1. Bi3AsS2Se4 (Cm): r2SCAN+D3(BJ) mean distance from the Bi site to its 6 nearest neighbours 2.892 Å
2. YPb2BiO6 (C2/m): r2SCAN mean distance from the Bi site to its 6 nearest neighbours 2.105 Å
3. monoclinic Bi₂GeTe₄ (C2/m): PBEsol mean distance from the Bi site to its 6 nearest neighbours 3.137 Å
4. Sc6Bi2PS3 (C2/m): r2SCAN mean distance from the Bi site to its 6 nearest neighbours 2.908 Å
5. monoclinic La₆BiPSe₄ (C2/m): r2SCAN mean distance from the Bi site to its 6 nearest neighbours 3.202 Å
6. monoclinic VBiO₅ (C2/c): HSE06 mean distance from the Bi site to its 6 nearest neighbours 2.077 Å
7. monoclinic ordered BiBr₂I₀.₅Cl₀.₅ (Cm): HSE06+D3 mean distance from the Bi site to its 6 nearest neighbours 2.883 Å
8. monoclinic Ta₃NbAsBi₃ (Cm): r2SCAN mean distance from the Bi site to its 6 nearest neighbours 2.896 Å